Q: What does scalar-relativistic LDA give for a neutral Ag atom interacting with a neutral Bi atom in vacuum (lowest electronic state found, classical scattering by the repulsive part of the potential, by centre-of-mass energy) (remark: not checked against measurements)?
A: The momentum-transport cross section for collisions at 100 eV is 5.77 Å², the momentum-transport cross section for collisions at 300 eV is 3.84 Å², the momentum-transport cross section for collisions at 1000 eV is 2.22 Å² and the momentum-transport cross section for collisions at 3000 eV is 1.25 Å².

Q: What does r2SCAN+rVV10 give for a surface Zr atom (bonded to 6 O, and to O of the adsorbate; 1.3 Å below the adsorbate-free surface's top heavy atom) beside the adsorbed product of the step O-Zr(C5H5)(NMe2)2* + H2O → O-Zr(C5H5)(NMe2)(OH)* + HNMe2 (earlier: ZrCp(NMe2)3 binds at O-H and loses NMe2 as HNMe2) on surface-hydroxylated m-ZrO₂(-111) (4.5 OH_br/nm²) (coverage 0.75 per nm²) (remark: the product may have lower forms)?
A: The distance from Zr to its nearest bonded O neighbour is 2.06 Å, the distance from Zr to its farthest bonded O neighbor is 2.25 Å and the distance from surface Zr to the bonded O atom of the adsorbate is 2.19 Å.

Q: What does GGA-PBEsol give for L10 PdCd (remark: not checked against measurements)?
A: The G/A (ballistic) across (001) is 0.840 ×10¹⁵ S/m², the G/A (ballistic) across (100) is 0.610 ×10¹⁵ S/m², the G/A (ballistic) across (110) is 0.520 ×10¹⁵ S/m², the G/A (ballistic) across (101) is 0.640 ×10¹⁵ S/m², the G/A (ballistic) across (111) is 0.615 ×10¹⁵ S/m² and the orientation-averaged ballistic conductance per unit area is 0.643 ×10¹⁵ S/m².

Q: What does r²SCAN give for an O atom (bonded to 2 In, 1 Ga and 1 Zn; to 1 In, 1 Ga and 1 Zn without the defect; 3.65 Å from the defect) at an O vacancy holding one H (charge -1; as H on metal; the missing O was bonded to 1 In, 1 Ga and 1 Zn; nearest metals Ga at 1.6 Å, In at 2.2 Å, Zn at 2.9 Å, In at 3.3 Å and In at 3.5 Å) in amorphous In-Ga-Zn oxide (In:Ga:Zn = 5:1:6) (remark: such values missed their lab check; a learned potential made the glass; it may ionize in a larger cell; metals trap two of the electrons, and in HSE06 such forms are almost never as stable as charge +1)?
A: The C_Q (e²qQ/h) of ¹⁷O is 3.83 MHz and the EFG asymmetry parameter η is 0.64.

Task: estimate the B2GP-PLYP-D3(BJ)//ωB97X-D3(BJ) result for the gas-phase dissociation GeMeBr → GeMe + Br (remark: not checked against measurements).
Answer: BDE at 0 K 3.58 eV

Q: What does r2SCAN-D4/SMD//B3LYP-D4 give for the aqueous cleavage of the Sn-O bond of Sn(OH)3-OSn(OH)3 (a cluster model of SnO2) by F⁻ (3 further explicit waters, etchant at 1 mol/L, an alternative to the lowest path found, a path on which the metal first binds the new group) (remark: this method missed its lab check; the metal has fewer neighbors than in many solids, so may react far more easily than its film; the metal may hold too few waters; ωB97M-V's barriers on metals are below measured ones; forms with a further bridge, which can be much lower, were left out)?
A: The largest free energy barrier at 25 °C measured from the reactants or any preceding minimum is 48.0 kJ/mol.

Task: estimate the r2SCAN+rVV10 result for the reaction Si-N + H2 → Si-H + H-N of one molecule with one Si-N bond in H-containing amorphous SiBCN (8 at.% H, simulated as Si₂₈B₂₄N₅₄C₈H₁₀) (at one 1.75 Å bond picked as typical, with the attacked Si bonded to 4 N, and the leaving N to 1 B and 2 Si at angles of 109° and 129° to the bond) (remark: this method missed its lab check on reaction energies; the glass is a bond-switching model; other bonds change too; this glass's gap and easiest reactions may be those of defects; the attacked bond doesn't fully break).
Answer: reaction free energy (25 °C, 1 bar of each gas) 2.64 eV, reaction free energy (400 °C, 1 bar of each gas) 3.17 eV and reaction free energy (900 °C, 1 bar of each gas) 3.90 eV

Task: estimate the r²SCAN result for F/Rh(100) (fcc Rh) at 7.8 F atoms/nm² after random deposition and annealing (mean of 2 samples, 116 Å² surface cell).
Answer: d(Rh–F), mean over bonds between added atoms and substrate 2.06 Å